Calculated properties

a collision-limit estimate on ωB97M-V//PBE0-D3(BJ) run on gas-phase reaction BH3(AsH3) → BH3 + AsH3 (remark: not checked against measurements) finished: log₁₀ of the upper-bound high-pressure-limit rate coefficient in s⁻¹ at 200 °C = 10.2, log₁₀ of the upper-bound high-pressure-limit rate coefficient in s⁻¹ at 300 °C = 11.3, log₁₀ of the upper-bound high-pressure-limit rate coefficient in s⁻¹ at 400 °C = 12.1
r²SCAN+rVV10 run on 1,4-di-tert-butyl-1,4-diazabutadiene adsorbed on hydroxylated α-Al2O3(0001), with 15.3 bridging OH per nm², molecular adsorption, coverage 0.73 nm⁻² (remark: not checked against measurements) finished: ΔE_ads (negative means binding) = -0.91 eV
RPBE//rev-vdW-DF2 run on the reaction Co(CH2CHCH2)(CO)2* → Co(CO)2* + CH2CHCH2* on Al/Co-terminated CoAl(110) (remark: this method puts whole depositions too far uphill) finished: reaction energy at infinite separation of the adsorbed species = -0.17 eV
r²SCAN+rVV10 run on unsupported c-ZrO₂(111) film (P4̄3m, 5 cation layers), clean slab with symmetry constraints (remark: this method missed its lab check; keeps its phase only while its symmetry is held) finished: relaxation of the metal-layer spacing d_1,2 compared with the bulk crystal (first layer on the side with the higher vacuum energy level) = -1.7 %, relaxation of the metal-layer spacing d_2,3 compared with the bulk crystal (first layer on the side with the higher vacuum energy level) = 0.1 %, relaxation of the metal-layer spacing d_3,4 compared with the bulk crystal (first layer on the side with the higher vacuum energy level) = 0.0 %, relaxation of the metal-layer spacing d_4,5 compared with the bulk crystal (first layer on the side with the higher vacuum energy level) = -1.7 %
HSE06 on r²SCAN geometries run on non-crystalline InGaZnO₄, In atom (bonded to 5 O and 1 H; to 6 O without the defect; 2.18 Å from the defect) at an O vacancy holding two H (charge +2; as one H on metal and a hydroxyl; the missing O was bonded to 3 In and 1 Zn; nearest metals In at 2.0 Å, In at 2.3 Å, In at 2.4 Å, Zn at 2.4 Å and Zn at 3.0 Å) (remark: such values missed their lab check, which had only other elements; a learned potential made the glass) finished: ¹¹⁵In quadrupolar coupling constant C_Q = 213 MHz
HSE06 run on cation-codoped polar orthorhombic HfO₂ containing Gd (3.12% of cation sites) and Ta (3.12% of cation sites), 0 GPa, Hf₃₀GdTaO₆₄ quasirandom supercell, single configuration, single domain, 1-axis on the long axis, 3-axis on the polarization vector as defined from cubic fluorite (remark: not checked against measurements) finished: stiffness matrix element C11 = 365 GPa, stiffness matrix element C22 = 417 GPa, stiffness matrix element C33 = 406 GPa, stiffness matrix element C23 = 132 GPa, stiffness matrix element C13 = 103 GPa, stiffness matrix element C12 = 140 GPa
transition-state theory on r²SCAN+rVV10 (no better than guessing on published processes) run on adsorbate-free Ru(0001) against model SiOCH (methylated a-SiO₂, 2.8 Si-bound CH₃ and 1.4 OH per square nanometre), initial uptake of bis(ethylcyclopentadienyl)ruthenium after the inhibitor butylamine (100 Pa; a layer with a one-molecule gap in each cell wherever it stays), at 10 Pa precursor (remark: this method missed its lab check on sticking probabilities; first steps on ideal surfaces, not a film's selectivity; one patch of a glass that a learned potential made; the slab may have a lower form; this approach missed its lab check on selectivity; uptake on Ru(0001) may be too high; uptake on SiOCH may be too high) finished: log10(R_Ru(0001)/R_SiOCH) for uptake at 250 °C = 18.6, log10(R_Ru(0001)/R_SiOCH) for uptake at 350 °C = 15.6
ωB97M-V without VV10//ωB97X-D3(BJ) run on gaseous SnMe(OMe)2, name: dimethoxo(methyl)tin (remark: not checked against measurements) finished: mean static electronic polarizability ⟨α⟩ = 13.9 Å3